First-principles data

* amorphous In-Ga-Zn-O (In:Ga:Zn = 2:1:3), In atom (bonded to 6 O at 2.06 to 2.63 Å), undefected host, quenched structure no. 3: r2SCAN with semicore states (remark: such values missed their lab check, which had only other elements; a learned potential made the glass; the sign means little, as η is near 1) quadrupole coupling C_Q of ¹¹⁵In 349 MHz
* C vacancy (V_C) near the Al₂O₃/4H-SiC(0001) interface, within the 4H-SiC layer, 4.0 Å from its Si-polar (0001) face adjoining Al₂O₃ at interface 1, site bonded to 4 Si: HSE06 (remark: one site in one model; this method missed its lab check) vertical level above valence band of 4H-SiC (charge +1 to 0) 2.33 eV, relaxation energy after the vertical transition (charge +1 to 0) 0.75 eV, vertical level above valence band of 4H-SiC (charge 0 to +1) 0.81 eV, relaxation energy after the vertical transition (charge 0 to +1) 0.77 eV, mass-weighted displacement ΔQ between the charge states (+1/0) 2.2 amu^½ Å